DFT results

| formula | symmetry | method | result |
|---|---|---|---|
| UFeGeN | P4/nmm | r2SCAN | ρλ product along the least favorable axis 24.1 ×10⁻¹⁶ Ω m²; spin polarization of the current 10 % |
| Rb2Tl2ZnF6 | C2/m | r2SCAN | energy above the convex hull 83 meV per atom; atomisation energy per atom 3.55 eV atom⁻¹; theoretical density 5.48 g/cm^3; formation enthalpy with spin-orbit coupling -2.387 eV atom⁻¹ |